Ti2ZrMoTe8 (space group #10), ultrathin sheet, layer number N = 1
functional: HSE06
remark: not the ground state; doubtful: it includes the strain energy of another functional's geometry
enthalpy of formation: -0.71 eV atom⁻¹

Sr2Ag2Ge (space group #15), (010)-oriented surface, film thickness 11.9 Å
functional: rev-vdW-DF2
remark: doubtful: it includes the strain energy of another functional's geometry
specific surface energy: 0.83 J/m2

NaLiTe (space group #129), (100)-oriented surface, film thickness 9.0 Å
functional: PET-OMAD-S (machine-learned potential)
specific surface energy: 0.41 J/m2

GeSi15 (space group R3), neutral Si vacancy (site 6 of 7), 32-atom cell
functional: LAK
N(E) within ~0.4 eV of EF: 0.161 states/eV per atom

Rb2LiCoCl6 (space group #164), (11-20)-oriented surface, film thickness 13.7 Å
functional: HSE06
calculated smallest direct gap: 3.257 eV

La5Ru2Ga (space group #69), Pb_Ga defect, on 1 of 4 sublattice sites
functional: HSE06
remark: doubtful: the cells may differ in a second way, such as a distortion that only some of them made, so their differences needn't come from the stated change
N(E) within ~0.4 eV of EF: 0.668 states/eV per atom

Pb2HgF6 (space group #71)
functional: PBEsol
mean atomic volume: 16.0 Å³ per atom

CuSn2 (space group Pnma), (100) surface, 10.7 Å film
functional: r2SCAN
N(E) within ~0.2 eV of EF: 0.394 states/eV per atom